Relaxed structures from a DFT study of the aqueous cleavage of the Si-O bond of Si(OH)F2-OSi(OH)3 (a cluster model of SiO2) by water (helped by NH3); 3 further explicit waters

They can include metastable forms and fragments. Learned potentials proposed many of the starting structures.

The reactants' complex (2 F, 15 H, 1 N, 9 O and 2 Si atoms, singlet), relaxed in B3LYP-D4 in a continuum of water:
29
pbc="F F F"
O -2.277 -1.963 -0.86
Si -2.576 -0.481 -0.264
O -4.206 -0.372 -0.287
O -1.965 -0.321 1.242
O -1.926 0.689 -1.209
Si -0.566 1.286 -1.865
O 0.665 0.327 -1.96
F -0.233 2.628 -1.011
F -1.022 1.906 -3.284
O 0.411 -2.166 -1.157
N 2.873 0.777 -0.491
O 1.801 0.298 2.083
O 0.372 -1.942 1.617
O -0.49 1.803 1.862
H -1.321 -2.179 -1.019
H -4.629 0.376 0.16
H -1.461 0.513 1.476
H -0.377 2.359 1.073
H 0.572 -1.244 -1.525
H 0.826 -2.789 -1.771
H 3.213 1.737 -0.606
H 2.023 0.615 -1.114
H 3.625 0.129 -0.743
H 2.322 0.244 2.898
H 2.595 0.622 0.504
H -0.503 -1.502 1.622
H 1.35 -0.584 1.978
H 0.52 -2.13 0.663
H 0.385 1.362 1.99

The products' complex (2 F, 15 H, 1 N, 9 O and 2 Si atoms, singlet), relaxed in B3LYP-D4 in a continuum of water:
29
pbc="F F F"
O -2.77 1.344 1.703
Si -1.637 0.517 0.857
O -1.807 -1.089 1.092
O -0.202 1.072 1.391
O -1.834 0.851 -0.744
Si 1.273 2.362 -1.607
O -0.278 2.827 -1.791
F 2.104 3.748 -1.597
F 1.755 1.71 -3.013
O -0.982 -1.058 -2.45
N 1.447 -1.283 -0.865
O 1.252 -0.335 3.256
O 0.516 -2.369 1.628
O 1.593 1.414 -0.397
H -3.701 1.102 1.592
H -1.002 -1.632 1.293
H 0.533 1.238 0.694
H -0.948 2.19 -1.438
H -1.558 -1.835 -2.533
H -0.863 -0.733 -3.357
H 2.279 -1.7 -1.291
H 0.643 -1.361 -1.514
H 1.218 -1.776 0.02
H 0.831 -0.3 4.129
H 0.706 0.256 2.682
H 0.555 -3.271 1.98
H 0.858 -1.77 2.341
H 1.608 -0.256 -0.672
H -1.59 0.135 -1.388

An intermediate (2 F, 15 H, 1 N, 9 O and 2 Si atoms, singlet), relaxed in B3LYP-D4 in a continuum of water:
29
pbc="F F F"
O -1.054 1.315 2.274
Si -0.065 0.076 1.897
O 0.318 -0.802 3.229
O 1.413 0.623 1.439
O -0.742 -0.892 0.784
Si -1.421 -0.896 -0.733
O -0.445 -1.294 -2.043
F -1.901 -2.535 -0.565
F -0.99 0.759 -1.002
O -3.027 -0.414 -0.876
N 2.22 -0.35 -2.01
O -3.414 1.568 1.002
O 1.311 2.133 -0.82
O 3.143 -1.322 0.493
H -1.934 1.404 1.817
H -0.4 -1.243 3.707
H 1.447 1.256 0.678
H -0.454 -2.24 -2.252
H -3.391 0.872 0.303
H -3.657 -1.144 -0.789
H 2.673 -0.784 -1.175
H 2.769 -0.534 -2.855
H 1.253 -0.732 -2.113
H 2.608 -0.633 0.952
H -4.159 1.328 1.574
H 2.147 0.667 -1.843
H 1.3 3.102 -0.805
H 0.392 1.849 -1.013
H 4.062 -1.14 0.744
